Within DD-r2SCANH, ordered Cs₀.₅RbKLi₀.₅Bi (space group R3̄m, rhombohedral) is found to have a calculated VBM–CBM gap of 1.15 eV.
The (001) surface plane of ordered Sn₀.₅Ge₀.₅O₂ (space group Pmmm, orthorhombic) (9.8 Å film) was studied in DFT-LDA, where its ionisation energy equals 6.89 eV.
Within hybrid DFT (HSE06), a neutral Sc vacancy (8-fold site) in Sc3Pt2Au (space group P4/mmm) (24-atom cell, from the pure elements) (remark: doubtful: it includes the strain energy of another functional's geometry) is found to have an E_f of 3.06 eV.
A free-standing 2D crystal of ordered ZrSnS₃.₅Se₀.₅ (space group Pm, monoclinic) (1 layer) was studied in vdW-DF2, where its effective mass of electrons equals 0.44 m_0.
NiIrCu₁₂ (space group P1̄, triclinic) was studied in DFT (PBEsol), where its average volume per atom equals 11.5 Å³ per atom.
Within DFT (PBEsol), a Bi dopant on an As site (Bi(As)) in tetragonal Cu₃AsS₄ (1 in 4) is found to have a DOS near E_F (about ±0.4 eV) of 0.391 states/eV per atom.
MoIr₂Co (space group Ama2, orthorhombic) was studied in MACE-MPA-0 (machine-learned potential), where its average volume per atom equals 13.7 Å³ per atom.
A Pb dopant on an In site (Pb(In)) in In₂GaP₂Sb (space group I4̄m2, tetragonal) (1 in 10) was studied in hybrid DFT (HSE06), where its calculated maximum bandgap in the neighbourhood of the Fermi energy equals 0.255 eV and its calculated occupied-unoccupied gap equals 0.000 eV.
Within DFT (PBEsol), the (101̄0) surface plane of La₃CrAl₃Ge₂ (space group P6̄2m, hexagonal) (18.6 Å film) is found to have a DOS near E_F (about ±0.2 eV) of 0.509 states/eV per atom, a DOS spin polarization near E_F of -0.61 % and a largest atomic spin magnetic moment of 2.740 μB.
Within DFT (r2SCAN), Ru₃Ir₂Ni (space group P3m1, trigonal) is found to have a ΔH_f of 0.05 eV per atom.
Within DFT (PBEsol), a neutral H interstitial (Hᵢ) in La₂H₅ (space group I4₁/amd, tetragonal) (28-atom cell) is found to have a DOS near E_F (about ±0.4 eV) of 0.157 states/eV per atom.
A neutral Mo vacancy defect (Va(Mo)) (next to 5 Mo and 3 V) in VMo₆ (space group R3̄m, rhombohedral) (28-atom cell, Mo-rich) was studied in DFT (PBEsol) (remark: doubtful), where its E_f equals 3.79 eV.